Computed values

## reaction Ni(CH3N(CH3)CHCH(CH3)O)(dmap)* → Ni(dmap)* + CH3N(CH3)CHCH(CH3)O* on Si-terminated NiSi2(111), dmap: 1-dimethylamino-2-propoxide
rev-vdW-DF2 results
remark: an earlier saddle may be higher
transition-state Ni–O bond length for the bond being broken: 2.59 Å
absolute value of the transition-state imaginary frequency, frozen slab: 39 cm-1
net adsorbate charge at the transition state from Bader analysis: -1.93 e
E_ZPE(TS) − E_ZPE(IS): -0.05 eV